Simulation summary

According to r2SCAN+rVV10, the reaction HfCp(NMe2)3 → C11H22HfN3* + H* (by C-H scission; HfCp(NMe2)3 = (cyclopentadienyl)tris(dimethylamido)hafnium) at a full inhibitor layer of butanal (bound by butanal → C4H7O* + ½ H2; 4.0 per nm²), less one molecule per cell, on bare W(110) surface (simulation cell cross-section 1.48 nm²) has an atoms-in-molecules (AIM) charge of the reacting W atom at the transition state of 0.26 e, an atoms-in-molecules (AIM) charge of the reacting C atom at the transition state of 0.32 e and an atoms-in-molecules (AIM) charge of the reacting H atom at the transition state of -0.03 e.